crystal & case & theory & remark & surface-normal component of the infrared intensity per cell [km/mol] \\
\hline
(101)-oriented alpha-cristobalite SiO$_2$ with 4.9 Q3 Si-OH surface sites per nm² & band of the bend of OH bonded to Al and Si (one mode per cell) at the reacting site before the step Al-O-H* + Hf(NMe2)4 → Al-O-Hf(NMe2)3* + HNMe2 (earlier: AlMe3 monomer binds at O-H and loses Me as CH4, then H2O replaces the grafted group's Me with OH, releasing CH4 (twice)), computational cell 1.6 nm² in area & r2SCAN+rVV10 & not checked against measurements & 210 \\